First-principles data

hybrid DFT (HSE06) predicts that K2NaN9 (C2/m, #12) (remark: doubtful: it includes the strain energy of another functional's geometry) has a mixing energy relative to KN3 and NaN3 in the R-3m structure of 6.280 meV atom⁻¹.